DFT results

compound; space group; system; theory; energy relative to the unstrained structure [meV/atom]; shearing stress [GPa]
rutile titanium dioxide; #136; +1.8% shear, axes [110] and [001]; Buckingham (force field); 1.257; 2.209